DFT results

compound & space group & case & functional & net unpaired spin inside the atomic Voronoi polyhedron [electrons] \\
\hline
β-Si3N4 & P63/m & Tc on Si's site, charge +2, spin 1/2, about Cs symmetry, nucleus: Si with 4 N at 1.70 to 1.81 Å, 3.09 Å from the atom with the most spin, mean of 2 alike & r2SCAN on HSE06 geometries & 0.008 \\